Calculated properties

Al3As3Si3SeS2 [P31m, trigonal]
functional: r2SCAN+rVV10
mixing enthalpy with respect to P3m1 AlAsSiS and P3m1 AlAsSiSe: -1.704 meV/atom

ScInN2 [Pmmn], -2% uniaxial strain along [001]
functional: mBJ
theoretical band-gap energy: 2.7 eV

Na2LiRhH6 [P-3m1]
functional: DFT (PBEsol)
electron effective mass: 0.56 m₀

Al2Te3 [Imm2, orthorhombic]
functional: DFT (PBEsol)
V/N: 31 Å^3/atom

Sr2Ca4Te3Se3 [C2/m, monoclinic]
functional: DFT (PBEsol)
theoretical band-gap energy: 1.6 eV

Ag2Ni3Sn2 [R-3m, rhombohedral]
functional: vdW-DF3-opt2
density of states within about 0.2 eV of the Fermi energy: 0.479 states/eV per atom

NaKSe [F-43m]
functional: PET-OMat-S (machine-learned potential)
E_f: -1.0 eV per atom

ZnIn2SnO6 [R3, rhombohedral]
functional: PBEsol+D3(BJ)
remark: doubtful: it includes the strain energy of another functional's geometry
E_f: -1.7 eV per atom

HfAuCu4 [F-43m, cubic], at 2 GPa
functional: WC
density of states within about 0.2 eV of the Fermi energy: 0.524 states/eV per atom

SnGe3S2Se2 [R3m, rhombohedral]
functional: PET-OMat-S (machine-learned potential)
V/N: 24 Å^3/atom

CaRh3Sn2 [P6mm, hexagonal]
functional: PBEsol+DMFT
theoretical band-gap energy: 0.0 eV

V3Mo3Si2 [R32, rhombohedral]
functional: DFT-LDA
E_f: -0.5 eV per atom

PbSi4C5 [I-4m2, tetragonal]
functional: GFN1-xTB (tight binding)
bulk modulus B0: 183 GPa

KRbSe [F-43m]
functional: DFT (PBEsol)
lowest Γ-point phonon frequency excluding acoustic modes (imaginary reported as negative): 97.45 cm⁻¹
ε∞ (isotropic average): 3.393
direction-averaged n(0): 1.842
birefringence n∥ − n⊥ relative to the optic axis: 0.000

CsRb3C4N4 [Fmm2]
functional: DFT (PBEsol)
theoretical band-gap energy: 5.0 eV

CuAl [P2/m, monoclinic]
functional: HSE06 hybrid DFT
density of states within about 0.2 eV of the Fermi energy: 0.239 states/eV per atom